Calculated properties

Pd2HfMg in Fm-3m, No. 225 by PET-OMAD-S (machine-learned potential) -> mean atomic volume 16.7 Å³/atom